First-principles data

cubic Cd₃HgSe₄ (P-43m); derived from HSE06, and from the study of doping limits (r2SCAN+rVV10, against HSE06's band edges); span between the two doping limits 1.73 eV
trigonal AlSiTe₃ (P-31m); r2SCAN+rVV10; volume 29 Å³ per atom